RbAuF2 in I4/mcm by HSE06 => calculated band gap 3.11 eV